transition-state theory on HSE06-D3(BJ)//r²SCAN+rVV10 predicts that the reaction O-Ta(NMe2)4* + H2O → O-Ta(NMe2)3(OH)* + HNMe2 (co-reactant's ligand exchange; following O-H* + Ta(NMe2)5 → O-Ta(NMe2)4* + HNMe2; the grafted Ta is bonded to one O of the surface) on hydroxylated α-phase Al2O3(0001) at 15.3 bridging OH per nm² (1.37 nm² cell) (remark: r2SCAN+rVV10 missed its lab check on barriers; a higher saddle may lie on the way) has a base-10 log of the elementary-step rate constant, in s⁻¹, from the adsorbed initial state at 300 °C of 5.4 and a base-10 log of the elementary-step rate constant, in s⁻¹, from the adsorbed initial state at 400 °C of 6.3.

transition-state theory on RPBE//r²SCAN+rVV10 gives the reaction BCl2* + H* → BCl* + HCl(g) (elimination from an adsorbed fragment; the group's Cl leaves with the other site's H, and its B atom bonds to that site) at the two atoms of one dimer (Ge-BCl2 and Ge-H) on Ge(001)-(2×1) with all other surface sites capped by H (2.56 nm² cell) (remark: not checked against measurements) a log10[k(300 °C)/s⁻¹] of -6.5, a log10[k(400 °C)/s⁻¹] of -3.5 and a log10[k(500 °C)/s⁻¹] of -1.3.

transition-state theory on HSE06-D3(BJ)//r²SCAN+rVV10 with a ωB97M-V cluster correction predicts that the reaction N-H* + Si(NCO)4 → N-Si(NCO)3* + HNCO (first ligand exchange) on β-Si3N4(0001) (NH2: 6.0/nm², NH: 6.0/nm²) (1.50 nm² cell) (remark: r2SCAN+rVV10 missed its lab check on barriers) has a base-10 log of the elementary-step rate constant, in s⁻¹, from the adsorbed initial state at 100 °C of 9.9, a base-10 log of the elementary-step rate constant, in s⁻¹, from the adsorbed initial state at 200 °C of 10.5, a base-10 log of the elementary-step rate constant, in s⁻¹, from the adsorbed initial state at 300 °C of 10.8 and a base-10 log of the elementary-step rate constant, in s⁻¹, from the adsorbed initial state at 400 °C of 11.1.

transition-state theory on RPBE//r²SCAN+rVV10 predicts that the reaction O-SiH3* + H2O2 → O-SiH2(OH)* + H2O (oxidant's insertion; following O-H* + SiH3(NiPr2) → O-SiH3* + HNiPr2; the grafted Si is bonded to one O of the surface) on α-cristobalite SiO2(101) with 4.9 single silanols per nm² (1.63 nm² cell) (remark: not checked against measurements) has a log10[k(100 °C)/s⁻¹], starting from the adsorbed state of 2.8 and a log10[k(200 °C)/s⁻¹], starting from the adsorbed state of 4.6.